Calculated properties

Q: What does rev-vdW-DF2 give for the step Al(CH₃CH(CH₂)CH₃)F₂* → AlF₂* + CH₃CH(CH₂)CH₃* on the Al/Ru-terminated RuAl(110) surface?
A: The length of the breaking Al-C bond in the transition state is 3.05 Å, the modulus of the imaginary harmonic frequency of the transition structure on a rigid slab is 177 cm⁻¹, the Q_ads^TS (Bader, net) is -0.04 e and the change in forward activation energy on including zero-point energy is -0.04 eV.